DFT results

Compound & System & Method & H–N separation for the bond created by the reaction [Å] & Mayer bond order for the hydrogen–nitrogen bond established in the course of the reaction \\
\hline
V(N(CH$_{3}$)$_{2}$)4·CH$_{3}$OH reactant complex preceding gas-phase protolysis to V(N(CH$_{3}$)$_{2}$)3(CH$_{3}$O) + HN(CH$_{3}$)$_{2}$ & doublet & ωB97X-D3(BJ) & 1.90 & 0.06 \\